Within DFT-r2SCAN, Ca3Zn5Ru2O12 [R32] (remark: doubtful: the cell and its end members may not have kept one structure) is found to have a Ca4RuO6–Zn4RuO6 mixing energy (R-3c endmembers as reference) of -0.546 meV atom⁻¹.